DFT results

r2SCAN on r2SCAN+rVV10 geometries gives a Ti atom (in Cl2Ti; bonded to 2 Cl, and to 4 Co of the surface) of the adsorbed product of the step TiCl3* → TiCl2* + Cl* (earlier: TiCl4 dissociates at its bond to Cl) on pristine cobalt (0001) substrate (surface coverage 1.19 nm⁻²) (remark: the product may have lower forms) a ground-state Bader charge of Ti of 1.46 e, a Ti Bader charge (core-hole state, incl. hole charge) of 1.10 e, a Ti local magnetic moment (spin part, ground state) of -0.89 Bohr magnetons, a spin moment on the titanium atom in the core-hole final state of -2.36 Bohr magnetons and a ΔN_Bader of the adsorbate (core-hole state minus ground state, overestimates charge transfer) of 1.30. ωB97M-V/SMD//B3LYP-D4 predicts that the aqueous cleavage of the Y-O bond of Y(OH)2(H2O)-OSi(OH)3 (a cluster model of a silicate of Y) by H2O2 (keeping its O-O bond) (3 further explicit waters, etchant at 1 mol/L, a path on which the metal first binds the new group) (remark: this method missed its lab check; includes the metal's uptake of water; the metal may hold too few waters; forms with a further bridge, which can be much lower, were left out) has a Gibbs free energy of the first transition state (Y-O bond formation and H transfer) relative to the separated reactants at 25 °C of -35.3 kJ/mol, a ΔG of the intermediate vs. separated reactants (bond intact, new ligand other than H2O on the metal, 25 °C) of -61.0 kJ/mol, a ΔG‡(TS2) with respect to the separated reactants for Y–O bond scission at 25 °C of -26.1 kJ/mol and a free energy of the product complex with respect to the isolated reactants at 25 °C of -37.9 kJ/mol. HSE06 on r2SCAN geometries predicts that an O atom (bonded to 3 In and 1 Ga at 1.85 to 2.32 Å) in a-In-Ga-O (cation ratio In:Ga = 2:1) (no defects, quench #5) (remark: such values missed their lab check; a learned potential made the glass) has a ¹⁷O quadrupole coupling C_Q (eQV_zz/h) of -3.27 MHz. r2SCAN meta-GGA predicts that Y on Hf's site next to interstitial H in monoclinic HfO2 in P21/c (net spin 1 μB at charge -1 and 0 μB at charge -2, in a metastable form at charge -2) (remark: one charge is never the lowest (negative U); the pair isn't bound at some charges; one charge would lose its carrier to a band; such values missed their lab check) has a relaxation energy in charge state -1, from the equilibrium geometry of charge state -2 of 0.58 eV, a Huang–Rhys factor in charge state -1, starting from the geometry of charge state -2 of 17, an effective vibrational energy ħΩ of the charge -1 state along the -1/-2 configuration coordinate of 22 meV and an effective vibrational energy ħΩ of the charge -2 state along the -1/-2 configuration coordinate of 21 meV. DD-PBE0 on HSE06 geometries predicts that the complex formed by a substitutional C impurity at the O site and an O-site vacancy (C_O–V_O) in β-Ga₂O₃ in C2/m (charge -1, spin 1/2, on the O site with 3 Ga at a mean 1.91 Å and the O site with 4 Ga at a mean 2.01 Å, about Cs symmetry, nucleus: O with 3 Ga at 1.89 to 1.93 Å, 7.4 Å from the atom with the most spin) (remark: this charge is never the stable one) has an a_iso(¹⁷O) of -3.49 MHz, an anisotropic ¹⁷O hyperfine coupling constant b (A∥ = a + 2b) of -0.61 MHz, a quadrupolar coupling constant χ of oxygen-17 of 5.47 MHz and a N↑ − N↓ in the atom's Voronoi cell of 0.004 electrons. PBE0-D3(BJ)//ωB97X-D3(BJ) predicts that the product complex for the gas-phase protonolysis reaction Pt(NH₂)₃F₃ + NH₃ → Pt(NH₂)₄F₂ + HF (calculated as a singlet) (remark: not checked against measurements; spin-contaminated) has a 298 K enthalpy referenced to the isolated reactants of -67.2 kJ/mol. RPBE on r2SCAN geometries predicts that Co diffusion by exchange with a vacancy in Ru₂Al₃ in I4/mmm (Al-substitutional, in a pair with V_Al, rich limits at Δμ_i = 0 or zero vacancy formation energy, whichever is reached first, without other compounds) (remark: the same calculation in r2SCAN missed its lab check; an upper bound; diffusion in real samples may be far faster) has a diffusion activation energy at the equilibrium vacancy concentration under Ru-rich conditions of 2.49 eV and a diffusion activation energy at the equilibrium vacancy concentration under Al-rich conditions of 3.61 eV. r2SCAN meta-GGA gives an In atom (with a share of the trapped electrons; neighbours O at 2.09, 2.12 and 2.22 Å; nearest metal Ga at 2.74 Å; 1.74 Å from the defect) at an O vacancy with one H 3.6 Å away (charge -1; as H on metal; the missing O was bonded to 3 In; the metals nearest to the vacant site are Ga at 1.7 Å, In at 1.7 Å, In at 2.3 Å, In at 3.1 Å and In at 3.1 Å) in In-Ga-Zn oxide (amorphous, 3:1:1 metal atomic ratio) (remark: such values missed their lab check, which had only other elements; a learned potential made the glass; it may ionize in a larger cell; metals trap two of the electrons, and in HSE06 such forms are almost never as stable as charge +1; the sign means little, as η is near 1) a ¹¹⁵In quadrupolar coupling constant C_Q of 294 MHz and an asymmetry parameter η of the electric field gradient tensor of 0.93. r2SCAN meta-GGA predicts that Ta in place of Ru at the RuAl(110) / TiN(111) (Ti-terminated) coincidence interface (1 solute per 1.64 nm², 13:21 surface unit cell match, twist angle 11.3°, TiN strain 1.7% and -1.2%) (remark: not checked against measurements; an idealized interface, with no sites tried inside the TiN) has a ΔE_seg for the lowest-energy segregation site, bulk RuAl substitutional reference (negative = attractive) of 0.16 eV. HSE06 hybrid DFT predicts that the complex formed by a substitutional B impurity at the Al site and a substitutional C impurity at the N site (B_Al–C_N) in w-AlN (charge +2, spin 1/2, about Cs symmetry, nucleus: B with 2 N at 1.50 to 1.51 Å and 1 C at 1.54 Å, part of the defect, 1.54 Å from the atom with the most spin) has an e²qQ/h for ¹¹B of 4.47 MHz, a η_Q of 0.16, a N↑ − N↓ in the atom's Voronoi cell of -0.004 electrons, a l = 0 projected spin population in the atom's PAW sphere of -0.005 electrons and a net p-electron spin within the atom's projector augmented-wave sphere of -0.011 electrons. r2SCAN+rVV10//rev-vdW-DF2 gives the reaction Co(tmeda)Cl2* → Co(CH3N(CH2)CH2CH2N(CH3)CH3)Cl2* + H* on Co/Si-terminated CoSi(100) precovered with 6.4 Cl per nm² (1.56 nm² cell, tmeda: tetramethylethylenediamine) (remark: the same calculation in rev-vdW-DF2 missed its lab check on clean surfaces' barriers; the energy of spin polarization is rev-vdW-DF2's; the barrier may be too low, as DFT didn't follow the whole path; the slab's lower magnetic state isn't used; may be off by tenths of an eV, from the treatment of spin) a transition-state energy relative to the adsorbed reactant of 1.66 eV. PBEsol (partly with r2SCAN force constants) + T-matrix and Boltzmann transport predicts that a substitutional Al impurity at the Sn site (Al_Sn) in rutile SnO₂ in P4₂/mnm (uncharged, spin moment 1 μ_B per defect, 1e20 defects per cm³) (remark: the same calculation in r2SCAN missed its lab check; leaves out scattering by the defect's spin or reorientation; sensitive to a small gap between the defect's levels) has a mean phonon-defect scattering rate τ⁻¹ at a frequency of 1.5 THz of 3.0 ns⁻¹, a mean phonon-defect scattering rate τ⁻¹ at a frequency of 2 THz of 9.1 ns⁻¹, a mean phonon-defect scattering rate τ⁻¹ at a frequency of 3 THz of 77 ns⁻¹, a mean phonon-defect scattering rate τ⁻¹ at a frequency of 4 THz of 87 ns⁻¹, a mean phonon-defect scattering rate τ⁻¹ at a frequency of 6 THz of 110 ns⁻¹ and a mean phonon-defect scattering rate τ⁻¹ at a frequency of 8 THz of 150 ns⁻¹. r2SCAN with a full core hole predicts that an O atom (neighbours Ga at 1.84 Å (which has 4 O), Ga at 1.84 Å (4 O), Ga at 1.89 Å (5 O)) in amorphous In-Ga oxide (In:Ga = 1:2) (defect-free, quenched sample 3, 1 eV broadening, energy scale calibrated to ZnO's measured peak) (remark: not checked against measurements; a learned potential made the glass) has a peak absorption cross section at the oxygen K edge (1st peak out of 2) of 1.33 Mb and an O K-edge absorption cross section at the 2nd of 2 peaks of 0.34 Mb. HSE06-D3(BJ)//r2SCAN+rVV10 predicts that the etch step (*N)2SiF2 + HCl(g) + NH3(g) → (*N)SiClF2 + *NH + NH3(g) (HCl breaking the Si-N back bond, with NH3 as the proton's relay; once the site has reacted with 1 HF; the site also has a dative bond to *NH2) on β-phase Si₃N₄ (0001) surface functionalized with NH₂ at 6.0 groups/nm² and NH at 6.0 groups/nm² (cell area 1.50 nm²) has a calculated initial thin-slab band gap including surface states of 4.39 eV, a highest occupied level of the slab relative to the vacuum level before reaction of -5.19 eV and a vacuum-referenced lowest unoccupied eigenvalue of the slab prior to the step of -0.80 eV. optB86b-vdW on r2SCAN geometries gives a substitutional Ge impurity at the Ni site (Ge_Ni) in Ni₂Si in Pnma (energetically preferred site among the inequivalent ones) (remark: not checked against measurements) a solution energy of Ge relative to bulk Ge and bulk Ni of 2.50 eV. r2SCAN-D4//ωB97X-D3(BJ) gives the gas-phase addition reaction of VOCl₃ with BCl₃ giving V(BCl₂O)Cl₄ (remark: not checked against measurements) a relative enthalpy ΔH of the singlet TS in step 2 of 2 at 298 K (separated reactants as zero) of 29.7 kJ/mol. ωB97M-V/SMD//B3LYP-D4 predicts that the aqueous cleavage of the Si-N bond of Si(NH2)2(OH)-NHSiH3 (a cluster model of silicon nitride) by NH2OH (by its O) (3 further explicit waters, etchant at 1 mol/L, a second alternative to the lowest path found, associative path) (remark: this method missed its lab check; rough, as a constrained structure stands in for a saddle; ωB97M-V's Si-N barriers are far below those from measured etch rates) has a Gibbs free energy barrier at 25 °C (largest rise from the reactants or any preceding minimum) of 71.0 kJ/mol. HSE06 hybrid DFT predicts that C on O's site next to a vacancy of O in α-Al2O3 in R-3c (net spin 1 μB at charge +3 and 0 μB at charge +2) (remark: it has rearranged away from the named sites; one charge is never the lowest (negative U); such energies were too low in their lab check) has a vertical transition energy for radiative electron capture, initial charge state +3 of 4.36 eV, a vertical photoionisation energy for electron release from charge state +2 of 7.47 eV, an E_em for hole capture at q = +2 (vertical, if radiative) of 0.64 eV and a vertical optical transition energy for hole ionization at q = +3 of 3.75 eV. r2SCAN-D4//ωB97X-D3(BJ) gives the vapor-phase conversion of Al(C₂H₅)₃ to Al(CH₃C(O)O)(C₂H₅)₂ by protonolysis with CH₃C(O)OH (byproduct C₂H₆) (remark: the same calculation in ωB97M-V missed its lab check on activation energies) an activation enthalpy at 298 K relative to the separated reactants on the singlet surface of -108.8 kJ/mol. ωB97M-V//ωB97X-D3(BJ) gives gaseous ScH(iPr)2 (name: hydridodiisopropylscandium) a C 2p character of the orbital vacated on vertical ionization of 68 %, a H 1s character of the orbital vacated on vertical ionization of 16 %, a Sc 3d character of the orbital vacated on vertical ionization of 9 % and a r_rms (ionized orbital, vertical ionization) of 2.2 angstrom. HSE06 hybrid DFT gives an N vacancy near the interface of SiO2 on Si3N4 (model 2) (4.9 Å from interface 2 in a-Si₃N₄, coordinated by 3 Si) (remark: one site in one model; the glass itself may hold the carrier; not converged with the cell's size; this method missed its lab check; includes rebonding) a configuration-coordinate difference ΔQ between the -1 and -3 charge states of 9.1 amu^½ Å. DFT (PBEsol) gives Ir at the coincidence-site interface formed by joining Cu(111) to Ru(0001) (one solute atom per 0.72 nm², with Ru strained -2.7% and -2.7% to fit a 13:12 surface-cell match at 16.1° rotation) (remark: the same calculation in r2SCAN missed its lab check; an idealized interface, with no sites tried inside the Ru; the conductor would break within itself first) a change in Griffith work of interfacial separation per solute atom (Rice-Wang, negative if embrittling), solute on the copper fracture surface of 0.40 eV. r2SCAN+rVV10 predicts that the band of the antisymmetric Ru-N stretch of NH2 bonded to two Ru (one mode per cell) at the reacting site before the step NH2* → NH* + H* (earlier: NH2 is adsorbed alone) on bare Ru(0001) (1.0 nm² cell) (remark: such values missed their lab check in r2SCAN+rVV10) has a harmonic vibrational wavenumber ν̃ of 338 cm^-1 and a harmonic frequency ω of the deuterated analog (D for H) of 315 cm^-1. optB88-vdW//rev-vdW-DF2 predicts that the reaction Si3H8* → SiH3SiH2SiH2* + H* on Si-terminated C54-TiSi2(111) precovered with 5.9 I per nm² (1.36 nm² cell) (remark: the same calculation in rev-vdW-DF2 missed its lab check on clean surfaces' barriers; the layer has a lower arrangement that the search missed; the layer rearranges into a higher form than its reference, and a lower one may exist; it binds differently on the clean surface) has a TS energy shift, covered minus clean surface, gas-referenced of 0.53 eV.